Computed values

According to PET-OMat-S (machine-learned potential), In3P2Sb in P3m1, trigonal has a bulk modulus B0 of 47 GPa.